HSE06 hybrid DFT gives Pb2ScTaO6 (space group R3) a theoretical least direct gap of 4.08 eV.

r²SCAN+rVV10 gives Bi2HfO2(O2)Se (space group Pc, No. 7) a net moment of 0.00 μB/atom.

r²SCAN+U gives KMn(SeO3)2 (space group P-1, No. 2) a largest atomic moment of 3.41 μB, a magnetisation of 0.30 T and a lead of parallel spins over the best other order of 2 meV per magnetic atom.

r²SCAN+rVV10 predicts that Nb2BrCl (space group P-6) has an energy of formation of -0.71 eV/atom.

r²SCAN+rVV10 gives Tl2SnTe2 (space group Cm) (no spin) a volume of 33.2 Å³/atom.

r2SCAN meta-GGA predicts that Li2Pt (space group P6/mmm, No. 191) has a bulk modulus of 73 GPa.

r2SCAN meta-GGA predicts that MgMnS2 (space group Pbcn, No. 60) has a largest atomic moment of 4.31 μB, a magnetisation of 0.00 T and a lead of parallel spins over the best other order of -99 meV per magnetic atom.

r2SCAN meta-GGA predicts that KHgTaTe4 (space group I222, No. 23) has a net moment of 0.00 μB/atom.

r2SCAN meta-GGA predicts that Sc3Hf2Si3 (space group P63/mcm) has an energy of formation of -0.76 eV/atom.

HSE06 hybrid DFT gives O1-lithium titanium disulfide a theoretical band gap of 1.42 eV.

DFT (PBE) gives Sc5RhGe3 (space group P6_3/mcm, No. 193) a net moment of 0.00 μB/atom.

r²SCAN+rVV10 predicts that Mn4As2Te (space group R3m, No. 160) has a largest atomic moment of 4.31 μB, a magnetisation of 0.00 T and a lead of parallel spins over the best other order of -307.1 meV per magnetic atom.

r2SCAN meta-GGA gives Fe5CoB2 (space group C2/m, No. 12) a density of 7.49 g/cm³, an energy above competing phases of 47 meV/atom, a cohesive energy of 5.24 eV/atom and a states at Fermi level of 0.36 per eV per atom.

DFT (PBE) gives SrCu3O4 (space group Pm-3n, No. 223) (spin-unpolarized) an energy of formation of -1.09 eV/atom.

r2SCAN meta-GGA predicts that Hf9Re4Cu (space group P6_3/mmc, No. 194) has a density of 14.81 g/cm³, an energy above competing phases of -58 meV/atom, a cohesive energy of 6.85 eV/atom and a states at Fermi level of 0.62 per eV per atom.

DFT (PBE) predicts that ReO3 (rhenium(VI) oxide) (space group Fd-3m, No. 227) has a largest atomic moment of 0.38 μB, a magnetisation of 0.17 T, a size of the spin polarisation at Fermi level of 84 % and a lead of parallel spins over the best other order of 37 meV per magnetic atom.

HSE06 hybrid DFT gives NaLu2NbO6 (space group Pnnm, No. 58) a theoretical least direct gap of 5.00 eV, a density of 6.97 g/cm³ and an energy above competing phases of 35 meV/atom.

r2SCAN meta-GGA gives Rb3Fe2S4 (space group P2_1/m, No. 11) a density of 3.25 g/cm³ and a cohesive energy of 3.67 eV/atom.

r²SCAN, on the structure from r²SCAN+D4 gives SbCl5 (antimony(V) chloride) (space group P6_3/mmc, No. 194) an electronic permittivity in r2SCAN of 2.86.

r²SCAN linear response gives Cr2AsP3 (space group Pm) (transition: Néel) a Curie-Weiss temperature by linear response of -230 K.

r2SCAN meta-GGA predicts that AgCl2 (silver(II) chloride) (space group Pnnm, No. 58) has a largest atomic moment of 0.40 μB, a magnetisation of 0.15 T and a lead of parallel spins over the best other order of 3 meV per magnetic atom.

r²SCAN0 predicts that TlPF6 (thallium(I) hexafluorophosphate) (space group R-3m, No. 166) has a net moment of 0.00 μB/atom.

r2SCAN meta-GGA predicts that NaSbF6 (sodium hexafluoroantimonate(V)) (space group R-3, No. 148) has a density of 3.54 g/cm³, an energy above competing phases of -193 meV/atom and a cohesive energy of 3.84 eV/atom.

r²SCAN+rVV10 gives ordered K2.5Na0.5P (space group P-6m2, No. 187) a theoretical band gap of 0.47 eV.